Formula & Case & Functional & Distance from F to Si (the nearest Si) [Å] & Distance from F to Si (the 2nd to 4th nearest Si) [Å] \\
\hline
zinc-blende carborundum & substitutional F on the C site, in the q = +3 charge state & DFT-HSE06 & 1.94 & 2.25 \\